1. reduced-density amorphous InGaZnO4 (ρ = 4.75 g cm⁻³), O atom (bonded to 2 In and 1 Ga; 2.91 Å from the defect) at interstitial H (charge +1; as a hydroxyl; nearest metals In at 2.6 Å, In at 2.6 Å, Ga at 2.8 Å, Zn at 3.4 Å and In at 3.5 Å): DFT-r2SCAN (remark: not checked against measurements; a learned potential made the glass; without the cell's charged background, about 0.2 eV higher per unit of positive charge; with the core hole its sign may differ) initial-state O 1s binding-energy shift (relative to its element's mean in the defect-free film) 0.37 eV, initial-state O 1s binding-energy shift (relative to the same atom without the defect) 0.24 eV